With DFT-HSE06, we obtain for ordered Cs₂S₀.₅Te₀.₂₅Se₀.₂₅ in No. 12 (remark: doubtful: it includes the strain energy of another functional's geometry) a Cs₄SSe–Cs₄STe mixing energy (R3̄m endmembers as reference) of 1.495 meV per atom.